First-principles data

Within DFT (PBEsol), monoclinic Pb<sub>2</sub>Sn<sub>2</sub>HgS<sub>5</sub>(0 1 0) surface (Cm, monoclinic) (slab thickness = 8.3 Å) is found to have a specific surface energy of 0.27 J m-2.